[CCSD(T)//ωB97X-D3(BJ)] gas-phase dissociative electron attachment e⁻ + S(OEt)2 → S(OEt)⁻ + OEt (remark: not checked against measurements; a structure keeps a stray imaginary mode): thermochemical threshold Eth(0 K) = 1.07 eV
[CCSD(T)//ωB97X-D3(BJ)] electron-induced heterolytic dissociation FeH(CO)3 → FeH(CO)2⁻ + CO⁺ in the gas phase (remark: not checked against measurements; some of this molecule's thresholds have a large triples correction): thermochemical threshold Eth(0 K) = 13.99 eV